First-principles data

Calculations on subsurface interstitial B under the N-terminated ε-TaN(10-11) surface (1.2 B atoms/nm², most stable site 2.15 to 4.3 Å deep) with RPBE on rescaled rev-vdW-DF2 geometries (remark: the same calculation in rev-vdW-DF2 missed its lab check on pure metals) yield an E_abs = E(host + B) − E(host) − [E(BH₃, gas) − 3/2 E(H₂, gas)] of 3.23 eV and an energy relative to the B adatom of 3.34 eV. Calculations on Si-terminated hexagonal MoSi₂(101̄1) with subsurface interstitial Cl (Cl coverage of 1.4 atoms/nm², most favorable site 2.15 to 4.3 Å beneath the surface) with BEEF-vdW on rescaled rev-vdW-DF2 geometries (remark: the same calculation in rev-vdW-DF2 missed its lab check on pure metals; metastable, as a structure with a displaced host atom lies over 1 eV lower) yield an absorption energy E_abs of Cl referenced to HCl(g) − 1/2 H₂(g) (negative when exothermic) of 8.15 eV and an energy relative to the Cl adatom of 9.28 eV. With RPBE on rescaled rev-vdW-DF2 geometries, we obtain for subsurface B interstitial at the Si-terminated ZrSi₂(021) surface (lattice axes ordered c < a < b, 1.6 B/nm², most favourable site in the 2.58–5.16 Å subsurface region) (remark: the same calculation in rev-vdW-DF2 missed its lab check on pure metals; metastable, as a structure with a displaced host atom lies lower) an E_abs = E(host + B) − E(host) − [E(BH₃, gas) − 3/2 E(H₂, gas)] of 1.00 eV and an energy relative to the B adatom of 1.52 eV. With RPBE on rescaled rev-vdW-DF2 geometries, we obtain for C occupying an interstitial site under the (131) surface of TiSi₂ in the C54 structure with mixed Si/Ti termination (axes chosen so that a < b < c, 1.4 carbon atoms per square nanometre, most stable site 2.15 to 4.3 Å down) (remark: the same calculation in rev-vdW-DF2 missed its lab check on pure metals) an absorption energy (μ_C = E(CH₄) − 2 E(H₂), gas-phase references, exothermic negative) of 3.24 eV and an energy relative to the C adatom of 1.18 eV. Calculations on subsurface interstitial F beneath the ferromagnetic Co(0001) surface (2.1 fluorine atoms per nm², in the most stable of the sites lying up to 2.15 Å under the surface) with BEEF-vdW on rescaled rev-vdW-DF2 geometries (remark: the same calculation in rev-vdW-DF2 missed its lab check on pure metals) yield an absorption energy E_abs of F referenced to HF(g) − 1/2 H₂(g) (negative when exothermic) of 3.59 eV and an energy relative to the F adatom of 4.17 eV. Calculations on subsurface Cl interstitial at the Si-terminated PtSi(011) surface (axes b < a < c, 1.3 Cl atoms/nm², most stable site 2.37 to 4.73 Å deep) with BEEF-vdW on rescaled rev-vdW-DF2 geometries (remark: the same calculation in rev-vdW-DF2 missed its lab check on pure metals; metastable, as a structure with a displaced host atom lies lower) yield an absorption energy E_abs of Cl referenced to HCl(g) − 1/2 H₂(g) (negative when exothermic) of 5.11 eV and an energy relative to the Cl adatom of 6.62 eV. With r²SCAN+rVV10 on rescaled rev-vdW-DF2 geometries, we obtain for H incorporated interstitially just under the mixed Si–Ti termination of Ti₅Si₃(0001) (H coverage of 2.1 atoms/nm², most favorable site 2.15 to 4.3 Å beneath the surface) (remark: the same calculation in rev-vdW-DF2 missed its lab check on pure metals; the slab may have a lower magnetic state) a dissociative absorption energy of gaseous H₂ per H atom (negative for exothermic uptake) of -0.64 eV and an energy relative to the H adatom of 0.82 eV. Calculations on subsurface silicon occupying an interstitial position in Pt(111) (2.1 silicon atoms per nm², in the most stable of the sites lying up to 2.15 Å under the surface) with rev-vdW-DF2 (remark: this method missed its lab check on pure metals; metastable, as a structure with a displaced host atom lies lower) yield an absorption energy (Si taken from solid Si, negative if exothermic) of -1.25 eV and an energy relative to the Si adatom of 0.40 eV. Calculations on subsurface interstitial N beneath the ferromagnetic Ni(111) surface (N coverage of 2.1 atoms/nm², most favorable site 2.15 to 4.3 Å beneath the surface) with rev-vdW-DF2 (remark: this method missed its lab check on pure metals) yield an E_abs = E(host + N) − E(host) − [E(NH₃, gas) − 3/2 E(H₂, gas)] of 1.51 eV and an energy relative to the N adatom of 0.94 eV. Calculations on subsurface C interstitial at the Al-terminated NiAl(100) surface (1.5 carbon atoms per nm², in the most stable of the sites lying up to 2.15 Å under the surface) with RPBE on rescaled rev-vdW-DF2 geometries (remark: the same calculation in rev-vdW-DF2 missed its lab check on pure metals; the clean slab may be magnetic; a host atom moved far off its site; metastable, as a structure with a displaced host atom lies lower) yield an absorption energy (μ_C = E(CH₄) − 2 E(H₂), gas-phase references, exothermic negative) of 3.59 eV. Calculations on subsurface interstitial S under the Al-terminated Al3Ta(110) surface (1.4 S atoms/nm², most stable site 2.15 to 5 Å deep) with rev-vdW-DF2 (remark: this method missed its lab check on pure metals; metastable, as a structure with a displaced host atom lies over 1 eV lower) yield an E_abs (S reference: H₂S(g) − H₂(g), exothermic if < 0) of 3.38 eV and an energy relative to the S adatom of 5.32 eV. With BEEF-vdW on rescaled rev-vdW-DF2 geometries, we obtain for subsurface S interstitial at the Si-terminated TaSi₂(101̄2) surface (S coverage of 1.0 atoms/nm², most favorable site 2.15 to 4.3 Å beneath the surface) (remark: the same calculation in rev-vdW-DF2 missed its lab check on pure metals; a host atom moved far off its site; metastable, as a structure with a displaced host atom lies over 1 eV lower) an E_abs (S reference: H₂S(g) − H₂(g), exothermic if < 0) of 4.58 eV and an energy relative to the S adatom of 6.64 eV.